compound  space group  functional  Debye mean of the sound speeds [km/s]  highest sound speed in any direction [km/s]  lowest sound speed in any direction [km/s]  acoustic impedance of a polycrystal [MRayl]  least lattice thermal conductivity at 300 K by Cahill's model [W/(m K)]
TlV3O8  P21/m  r2SCAN  1.77  4.55  0.66  16.0  0.63